Ba4TiP4 (barium titanium phosphide) in P-43n; r²SCAN+rVV10 (remark: without LO-TO splitting); top optical phonon 388 cm-1
CoAuS2 in P63/mmc; r2SCAN; rms displacement along one axis at 298 K (Co) 0.061 Å; rms displacement along one axis at 298 K (Au) 0.109 Å; rms displacement along one axis at 298 K (S) 0.067 Å